Within MACE-MPA-0 (machine-learned potential), AlGaN2 in R3m is found to have a cell volume per atom of 11 Å^3/atom.